Computed values

DFT-LDA predicts that the strontium palladium arsenide SrPd2As2 (P4/mmm, No. 123) has a density of states within about 0.2 eV of the Fermi level of 0.426 states/eV per atom.